Ba-Au-Ga-Al compound Ba2Au3GaAl4 in No. 115 / DFT (r2SCAN) / permittivity at 633 nm (ε1) -8.7 / permittivity at 633 nm (ε2) 16
Ag-Au-In compound Ag4Au3In2 in No. 12 / DFT (r2SCAN) / shear modulus 22.1 GPa / Young's modulus 62.0 GPa / Poisson ratio 0.40 / density 12.7 g/cm³ / hydrostatic bulk modulus 106 GPa / universal anisotropy index 2.8
barentsite (Na7Al(CO3)2(HCO3)2F4) / DFT (r2SCAN) / electron effective mass 0.61 electron masses
PbCd2MnCl8 in P2/m / hybrid DFT (HSE06) / calculated band gap 4.05 eV
Mn-Rh-Al compound MnRh3Al2 in No. 164 / DFT (r2SCAN) / reflectance (450 nm) 46 % / reflectance (550 nm) 49 % / reflectance (633 nm) 49 % / reflectance (650 nm) 49 %
yttrium platinum oxide YPt3O6 in No. 65 / DFT (r2SCAN) / width of hyperbolic range 0.42 eV / mean interband ε2 from 800 to 2500 nm 2.7
Ca-Ni compound Ca2Ni in No. 63 / DFT (r2SCAN) / volume 28.3 Å³ per atom
Ra2OIF in No. 12 / hybrid DFT (HSE06) / calculated least direct gap 3.97 eV / calculated band gap with spin-orbit coupling 3.70 eV / calculated least direct gap with spin-orbit coupling 3.91 eV
Sr-Mg-Sn compound Sr3Mg7Sn4 in No. 12 / DFT (r2SCAN) / plasma frequency 2.07 eV / rms Fermi velocity 3.84 ×10⁵ m/s / resistivity times mean free path 47.8 ×10⁻¹⁶ Ω m² / lowest plasma frequency 1.73 eV / highest plasma frequency 2.37 eV / resistivity times mean free path along best axis 40.2 ×10⁻¹⁶ Ω m²
Ho-Hg compound HoHg in No. 221 / DFT (r2SCAN) / interband ε2 (3 eV) 13 / interband ε2 (5 eV) 5.3
calcium iridium oxide CaIrO4 in No. 4 / DFT (r2SCAN) (remark: metallic, and in good metals electrons carry most of the heat) / bulk over shear modulus 1.98 / longitudinal sound speed 5.41 km/s / transverse sound speed 2.97 km/s / mean sound speed 3.31 km/s / Debye temperature 428 K / minimum lattice thermal conductivity 1.2 W/(m K)
zirconium vanadium carbide Zr3V3C in No. 227 / DFT (r2SCAN) / log moment slope with log volume 5.94 / hydrostatic bulk modulus 123 GPa